Q: What does r2SCAN+rVV10 give for a bilayer of GaSe-type In2SeTe (Se-In-In-Te from the bottom) on GaSe-type In2SeTe (Te-In-In-Se from the bottom) with its upper layer shifted 1/6 of the cell's long diagonal from AbbA AbbA stacking (sites lettered from the bottom, anions in capitals, AbbA BccB is at 1/3) (remark: not checked against measurements)?
A: The energy difference ΔE from the AbbA BccB stacking order is 69.93 meV per unit cell, the interlayer gap Δz between the interfacial atomic planes is 3.553 Å and the potential step ΔV (upper minus lower vacuum) is 4.5 mV.

Q: What does LDA give for a bilayer of GaSe-type In2SSe (S-In-In-Se from the bottom) on GaSe-type In2SSe (Se-In-In-S from the bottom) midway between AbbA BccB and AbbA CaaC stacking (sites lettered from the bottom, anions in capitals) (remark: not checked against measurements)?
A: The energy difference ΔE from the AbbA BccB stacking order is 24.66 meV per unit cell and the interlayer gap Δz between the interfacial atomic planes is 2.922 Å.

Q: What does LDA give for AbbA AbbA-stacked parallel bilayer GaS (with +4% biaxial strain applied, stacking notation starts at the bottom, capitals mark anions) (remark: not checked against measurements)?
A: The energy difference ΔE from the AbbA BccB stacking order is 66.60 meV per unit cell and the interlayer gap Δz between the interfacial atomic planes is 3.737 Å.

Q: What does HSE06-D3(BJ) on r2SCAN+rVV10 geometries give for a parallel bilayer of GaSe-type AlS on GaS in AbbA AbbA stacking (sites lettered from the bottom, anions in capitals, strained to a common lattice) (remark: not checked against measurements; sensitive to the layer spacing, which this method didn't relax)?
A: The energy difference ΔE from the AbbA BccB stacking order is 83.58 meV per unit cell.

Task: estimate the rev-vdW-DF2 result for a parallel bilayer of GaSe-type AlSe on GaSe in AbbA CaaC stacking (sites lettered from the bottom, anions in capitals, strained to a common lattice) (remark: not checked against measurements; sensitive to the choice of valence shells).
Answer: energy difference ΔE from the AbbA BccB stacking order -0.56 meV per unit cell and interlayer gap Δz between the interfacial atomic planes 3.242 Å

Task: estimate the LDA result for a parallel bilayer of GaSe-type AlS in AbbA AbbA stacking (site order: bottom to top, uppercase = anion) (remark: not checked against measurements).
Answer: energy difference ΔE from the AbbA BccB stacking order 45.23 meV per unit cell and interlayer gap Δz between the interfacial atomic planes 3.712 Å

Task: estimate the rev-vdW-DF2 result for a bilayer of GaSe-type GaInS2 (S-In-Ga-S from the bottom) on GaSe midway between AbbA BccB and AbbA CaaC stacking (sites lettered from the bottom, anions in capitals, strained to a common lattice) (remark: not checked against measurements; sensitive to the choice of valence shells).
Answer: energy difference ΔE from the AbbA BccB stacking order 13.88 meV per unit cell and interlayer gap Δz between the interfacial atomic planes 3.215 Å